Crystal	Symmetry	Functional	Result
Hf8N5	P-4m2	DFT (r2SCAN)	nearest neighbours (Hf–N) 2.15 Å
MgHf2ZrIr4	R-3m	DFT (r2SCAN)	nearest neighbours (Zr–Ir) 2.74 Å; nearest neighbours (Hf–Ir) 2.76 Å; nearest neighbours (Mg–Ir) 2.83 Å
Rb6MnTe4	P63mc	r²SCAN+rVV10	nearest neighbours (Mn–Te) 2.79 Å; nearest neighbours (Rb–Te) 3.58 Å
Ca6Pd5Sn	Immm	DFT (r2SCAN)	nearest neighbours (Ca–Pd) 3.02 Å; nearest neighbours (Ca–Sn) 3.15 Å
CrMn3P4	Pm	DFT (r2SCAN)	nearest neighbours (Mn–P) 2.34 Å; nearest neighbours (Cr–P) 2.39 Å
Ti3VAl2N2	P3m1	DFT (r2SCAN)	nearest neighbours (V–N) 2.03 Å; nearest neighbours (Ti–N) 2.06 Å; nearest neighbours (V–Al) 2.74 Å; nearest neighbours (Ti–Al) 2.82 Å
C18H6Mg3O12	R-3	r²SCAN+rVV10	nearest neighbours (H–C) 1.09 Å; nearest neighbours (C–O) 1.24 Å; nearest neighbours (C–C) 1.39 Å; nearest neighbours (Mg–O) 1.98 Å
CuPSe	Pnma	DFT (r2SCAN)	nearest neighbours (Cu–P) 2.19 Å; nearest neighbours (P–Se) 2.29 Å
C4H4O4Br2	C2/c	r²SCAN+rVV10	nearest neighbours (H–O) 1.01 Å; nearest neighbours (C–H) 1.09 Å; nearest neighbours (C–O) 1.23 Å; nearest neighbours (C–Br) 1.97 Å
MnNi3	I4/mmm	DFT (r2SCAN)	nearest neighbours (Mn–Ni) 2.50 Å; nearest neighbours (Ni–Ni) 2.50 Å
Na6AgF12	R-3	DFT (r2SCAN)	nearest neighbours (F–F) 1.99 Å; nearest neighbours (Ag–F) 2.07 Å; nearest neighbours (Na–F) 2.24 Å
Ho6RhBi2	P-62m	r²SCAN+rVV10	nearest neighbours (Ho–Rh) 2.84 Å; nearest neighbours (Ho–Bi) 3.23 Å
CaPt2AlSi	I-4m2	DFT (r2SCAN)	nearest neighbours (Pt–Al) 2.45 Å; nearest neighbours (Pt–Si) 2.45 Å; nearest neighbours (Ca–Pt) 3.21 Å
Nb3Mo3SnSi	R3	DFT (r2SCAN)	nearest neighbours (Nb–Mo) 2.49 Å; nearest neighbours (Nb–Si) 2.82 Å; nearest neighbours (Mo–Sn) 2.85 Å
Ba4YMg5	P4/mmm	DFT (r2SCAN)	nearest neighbours (Mg–Mg) 3.26 Å; nearest neighbours (Y–Mg) 3.37 Å; nearest neighbours (Ba–Mg) 3.75 Å
CuTa2O6 (copper(II) tantalate)	Immm	r²SCAN+U	nearest neighbours (Ta–O) 1.94 Å; nearest neighbours (Cu–O) 1.97 Å